First-principles data

According to isotropic Eliashberg theory in r2SCAN, AlBe₂ (space group Fd3̄m, #227) (spin-orbit: if heavy) has a r2SCAN superconducting transition temperature from isotropic Eliashberg theory including any spin-orbit correction of 6.8 K.

According to HSE06, with r2SCAN's spin-orbit correction, Al₃Ga₅Zn₄O₁₆ (space group Pmma, #51) has a theoretical band gap energy E_g of the photodiode material of 4.72 eV.

At the r2SCAN level, AlRuMgB₆ (space group Pbam, #55) shows a V/N of 9.0 Å3/atom.

At the r2SCAN level, Sc(C₂H₃O₃N₂)(OH)F (space group P2₁, #4) (gap: HSE06, wavelength: 589, thickness: 500) shows a theoretical Kane energy at the minimum direct band gap of 0.02 eV.